DFT results

reaction Ru(acac)3(g) + 57/4 O2(g) → Ru(s) + 9 CO2(g) + 6 CO(g) + 21/2 H2O(g), acac: acetylacetonate
functional: optB88-vdW//rev-vdW-DF2
remark: this method missed its lab check, putting depositions too far uphill
ΔEel for the reaction: -51.75 eV
Gibbs reaction energy at 200 °C, all gases at 1 bar each: -59.18 eV
Gibbs reaction energy at 300 °C, all gases at 1 bar each: -60.67 eV
Gibbs reaction energy at 400 °C, all gases at 1 bar each: -62.16 eV